Calculated properties

formula & space group & case & theory & remark & result \\
\hline
antiperovskite Cr$_3$GaN & Pm-3m & -3.6% biaxial strain in the (001) plane & r²SCAN & - & lowest optical-branch frequency at the BZ center (negative for an imaginary mode) -91.39 1/cm \\
Al2PAs & R3m & -1.5% uniaxial strain along [11-20] & SevenNet-l3i5+D3(BJ) (machine-learned potential) & - & lowest optical-branch frequency at the BZ center (negative for an imaginary mode) 85.01 1/cm \\
orthorhombic ordered Mg$_{0.375}$Zn$_{0.625}$Te & Pmm2 & Pmm2 order with 54% unlike pairs & PET-MAD-S 1.6 (machine-learned potential) & - & lowest optical-branch frequency at the BZ center (negative for an imaginary mode) 25.95 1/cm \\
NiCu3 & I4/mmm & - & GGA-PBE & - & lowest optical-branch frequency at the BZ center (negative for an imaginary mode) 174.1 1/cm \\
tetragonal Ge$_3$In$_2$O$_6$ & I4/mmm & - & GGA-PBEsol & - & lowest optical-branch frequency at the BZ center (negative for an imaginary mode) -184.0 1/cm \\
Mg2PCl & R3m & +2.4% biaxial strain in the (0001) plane & MACE-MPA-0 (machine-learned potential) & - & lowest optical-branch frequency at the BZ center (negative for an imaginary mode) 65.32 1/cm \\
triclinic HfSiGe$_2$O$_8$ & P-1 & - & MACE-MPA-0 (machine-learned potential) & - & lowest optical-branch frequency at the BZ center (negative for an imaginary mode) 103.5 1/cm \\
PbCdGeTe4 & I-4 & - & PET-MAD-S 1.6 (machine-learned potential) & - & lowest optical-branch frequency at the BZ center (negative for an imaginary mode) 22.45 1/cm \\
tetragonal ordered Mg$_{0.5}$Cd$_{0.5}$Te & P-4m2 & -2.4% uniaxial strain along [001], other dimensions held & GGA-PBEsol & doubtful: the differences between the cells may be largely numerical noise or rounding & lowest optical-branch frequency at the BZ center (negative for an imaginary mode) 31.77 1/cm \\
HfTa3O8 & C2/m & - & SevenNet-l3i5 (machine-learned potential) & - & lowest optical-branch frequency at the BZ center (negative for an imaginary mode) -133.4 1/cm \\
NbSe2 & - & sheet, +1.2% biaxial strain in its plane & GGA-PBE & - & lowest optical-branch frequency at the BZ center (negative for an imaginary mode) 121.6 1/cm \\
hexagonal Pd$_4$GeHf & P-6m2 & - & SevenNet-l3i5 (machine-learned potential) & - & lowest optical-branch frequency at the BZ center (negative for an imaginary mode) -37.57 1/cm \\
monoclinic SnPb$_3$Se$_2$Te$_2$ & C2/m & - & MACE-MPA-0 (machine-learned potential) & - & lowest optical-branch frequency at the BZ center (negative for an imaginary mode) -27.84 1/cm \\
rhombohedral ordered Cs$_{0.5}$Li$_{0.5}$TaO$_3$ & R3m & - & SevenNet-l3i5 (machine-learned potential) & - & lowest optical-branch frequency at the BZ center (negative for an imaginary mode) 98.12 1/cm \\
cubic perovskite caesium cadmium fluoride & - & - & GGA-PBEsol & - & lowest optical-branch frequency at the BZ center (negative for an imaginary mode) 75.98 1/cm; average high-frequency dielectric constant 2.706; n$_{avg}$ (long-wavelength limit, mean over directions) 1.645; optical birefringence (extraordinary minus ordinary) 0.000 \\
half-Heusler ScPdSb & - & +0.75% biaxial strain in the (110) plane & GGA-PBE & - & lowest optical-branch frequency at the BZ center (negative for an imaginary mode) 162.0 1/cm \\
cubic Au$_3$NbSe$_4$ & P-43m & - & GGA-PBE & - & lowest optical-branch frequency at the BZ center (negative for an imaginary mode) 31.64 1/cm \\
orthorhombic TiNbSe$_4$ & Cmmm & - & MACE-MPA-0 (machine-learned potential) & - & lowest optical-branch frequency at the BZ center (negative for an imaginary mode) 23.94 1/cm \\
tetragonal Fe$_3$PtCo$_4$ & P4/mmm & - & EAM (force field) & - & lowest optical-branch frequency at the BZ center (negative for an imaginary mode) 81.17 1/cm \\
orthorhombic ordered InP$_{0.75}$As$_{0.25}$ & Pmm2 & - & DFT-LDA & - & lowest optical-branch frequency at the BZ center (negative for an imaginary mode) 54.04 1/cm \\
tetragonal ordered Sn$_{0.5}$Ge$_{0.25}$Si$_{0.25}$ & P-4m2 & at 6 GPa & GFN1-xTB (tight binding) & - & lowest optical-branch frequency at the BZ center (negative for an imaginary mode) -52.41 1/cm \\
hexagonal palladium monogermanide (PdGe) & P6$_3$/mmc & - & DFT-LDA & - & lowest optical-branch frequency at the BZ center (negative for an imaginary mode) 94.85 1/cm \\
titania-II & Pbcn & -0.8% uniaxial strain along [001] & Buckingham (force field) & - & lowest optical-branch frequency at the BZ center (negative for an imaginary mode) 219.2 1/cm \\
cubic Laves phase LaAl2 & Fd-3m & at 1.5 GPa & PET-OMAD-S (machine-learned potential) & - & lowest optical-branch frequency at the BZ center (negative for an imaginary mode) 86.48 1/cm \\